Simulation summary

Q: What does PBEsol+SOC give for a (0001) film of NbAu4 (about 12 Å thick ({111} on the underlying cubic axes), with Ag for the outermost Au)?
A: The density of electronic states g(E) within roughly 0.2 eV on either side of the Fermi level is 0.507 states/eV per atom.

Q: What does r²SCAN give for rutile tungsten dioxide(101) (P4₂/mnm) (7.1 Å thick layer)?
A: The density of electronic states g(E) within roughly 0.2 eV on either side of the Fermi level is 0.307 states/eV per atom.

Q: What does GGA-PBEsol give for Ta₃GeSi₅(001) (C2) (13.2 Å thick layer)?
A: The density of electronic states g(E) within roughly 0.2 eV on either side of the Fermi level is 0.643 states/eV per atom.

Q: What does GAM give for ScTi₂PtN (I4/mcm)?
A: The density of electronic states g(E) within roughly 0.2 eV on either side of the Fermi level is 0.509 states/eV per atom.

Task: estimate the TASK result for Sr₂CaMg₃(110) (P4/mmm) (11.5 Å thick layer).
Answer: density of electronic states g(E) within roughly 0.2 eV on either side of the Fermi level 0.726 states/eV per atom

Q: What does r2SCAN+SOC give for TiIr2Ga (I4/mmm)?
A: The density of electronic states g(E) within roughly 0.2 eV on either side of the Fermi level is 0.253 states/eV per atom and the average band velocity magnitude at EF is 7.279 10⁵ m/s.

Q: What does r²SCAN give for a (110)-oriented slab of TiTaMnIr (approx. thickness 9 Å, Pt instead of the outermost Ir)?
A: The density of electronic states g(E) within roughly 0.2 eV on either side of the Fermi level is 0.532 states/eV per atom.

Task: estimate the HSE06 result for Ti₅IrGa₂(100) (I4/mmm) (6.8 Å thick layer).
Answer: density of electronic states g(E) within roughly 0.2 eV on either side of the Fermi level 0.651 states/eV per atom

Task: estimate the GGA-PBEsol result for Y₂ScTe₂(100) (P4/mbm) (12.0 Å thick layer).
Answer: density of electronic states g(E) within roughly 0.2 eV on either side of the Fermi level 1.093 states/eV per atom

Q: What does HSE06 give for HfPdAu₂(001) (Pmmn) (5.0 Å thick layer)?
A: The density of electronic states g(E) within roughly 0.2 eV on either side of the Fermi level is 0.401 states/eV per atom.

Task: estimate the HSE06 result for CoPd₃(110) (P4/mmm) (5.7 Å thick layer).
Answer: density of electronic states g(E) within roughly 0.2 eV on either side of the Fermi level 0.248 states/eV per atom, spin polarization ratio near the Fermi energy -24.26 % and max. atomic spin moment ms 2.544 μB

Q: What does GGA-PBEsol give for TiNb₂(001) (Cmcm) (9.5 Å thick layer)?
A: The density of electronic states g(E) within roughly 0.2 eV on either side of the Fermi level is 1.450 states/eV per atom.

Q: What does GGA-PBEsol give for the (001) surface of Ca2RhN2 (I4/mmm) (6.1 Å film)?
A: The density of electronic states g(E) within roughly 0.2 eV on either side of the Fermi level is 0.862 states/eV per atom.

Q: What does r2SCAN+SOC give for PdRhSe₃ (R3̄)?
A: The density of electronic states g(E) within roughly 0.2 eV on either side of the Fermi level is 0.578 states/eV per atom.

Task: estimate the TM result for the (100) surface of WPtAu (P4/nmm) (4.2 Å film) (remark: doubtful).
Answer: density of electronic states g(E) within roughly 0.2 eV on either side of the Fermi level 0.726 states/eV per atom

Q: What does HSE12s give for BaZn₂Al(112̄0) (R3̄m) (4.4 Å thick layer)?
A: The density of electronic states g(E) within roughly 0.2 eV on either side of the Fermi level is 0.446 states/eV per atom.

Task: estimate the HSE06 result for the (001) surface of PdGa (P213) (9.8 Å film).
Answer: density of electronic states g(E) within roughly 0.2 eV on either side of the Fermi level 0.237 states/eV per atom

Task: estimate the HSE06 result for a (001) film of Mg2YNi (about 12 Å thick (on the ordered crystal's own axes), with Cd for the outermost Mg).
Answer: density of electronic states g(E) within roughly 0.2 eV on either side of the Fermi level 0.404 states/eV per atom

Task: estimate the LDA result for the (101) surface of Zr5Mo (P4/mmm) (12.7 Å film) (remark: doubtful: the cells may differ in a second way, such as a distortion that only some of them made, so their differences needn't come from the stated change).
Answer: density of electronic states g(E) within roughly 0.2 eV on either side of the Fermi level 1.286 states/eV per atom

Q: What does WC give for the (110) surface of HfPdCu (I4mm) (14.3 Å film) (remark: doubtful)?
A: The density of electronic states g(E) within roughly 0.2 eV on either side of the Fermi level is 0.465 states/eV per atom.

Q: What does HSE06 give for a (10-10) film of Hf2Ni4ZnGa (about 10 Å thick, with Pd for the outermost Ni)?
A: The density of electronic states g(E) within roughly 0.2 eV on either side of the Fermi level is 0.405 states/eV per atom.

Q: What does vdW-DF3-opt1 give for La₃In₂Ge(101̄0) (P3̄m1) (4.7 Å thick layer)?
A: The density of electronic states g(E) within roughly 0.2 eV on either side of the Fermi level is 1.472 states/eV per atom.

Q: What does GGA-PBEsol give for the (10-10) surface of Sc3RuCo2Sn3 (P-62m) (6.4 Å film)?
A: The density of electronic states g(E) within roughly 0.2 eV on either side of the Fermi level is 0.939 states/eV per atom and the max. atomic spin moment ms is 0.000 μB.

Task: estimate the r2SCAN+rVV10 result for the (101) surface of CoAuSn4 (P4/mmm) (7.4 Å film).
Answer: density of electronic states g(E) within roughly 0.2 eV on either side of the Fermi level 0.494 states/eV per atom

Q: What does r²SCAN give for IrPd₈(001) (I4/mmm) (5.8 Å thick layer)?
A: The density of electronic states g(E) within roughly 0.2 eV on either side of the Fermi level is 1.952 states/eV per atom.

Task: estimate the GGA-PBEsol result for Fe₅Co₃Pt₂(110) (P4/mmm) (7.7 Å thick layer).
Answer: density of electronic states g(E) within roughly 0.2 eV on either side of the Fermi level 0.874 states/eV per atom and max. atomic spin moment ms 3.152 μB

Task: estimate the HSE06 result for Pt₃Ni(112̄0) (R3̄m) (8.2 Å thick layer).
Answer: density of electronic states g(E) within roughly 0.2 eV on either side of the Fermi level 0.392 states/eV per atom, spin polarization ratio near the Fermi energy -34.63 % and max. atomic spin moment ms 1.441 μB

Task: estimate the r2SCAN+D3(BJ) result for TiMoCu (P4/nmm).
Answer: density of electronic states g(E) within roughly 0.2 eV on either side of the Fermi level 0.477 states/eV per atom

Task: estimate the r2SCAN+SOC result for Mg₅Pt₃(101) (I4/mcm) (9.4 Å thick layer) (remark: doubtful).
Answer: density of electronic states g(E) within roughly 0.2 eV on either side of the Fermi level 0.394 states/eV per atom

Q: What does HSE06 give for Sc₂CrC₂(001) (C2/m) (5.5 Å thick layer)?
A: The density of electronic states g(E) within roughly 0.2 eV on either side of the Fermi level is 0.388 states/eV per atom.

Task: estimate the r²SCAN result for the (110) surface of ScHfZnIn (P4mm) (6.7 Å film).
Answer: density of electronic states g(E) within roughly 0.2 eV on either side of the Fermi level 0.928 states/eV per atom

Q: What does LDA give for the (010) surface of Hf4CN (Cmmm) (15.1 Å film)?
A: The density of electronic states g(E) within roughly 0.2 eV on either side of the Fermi level is 0.626 states/eV per atom.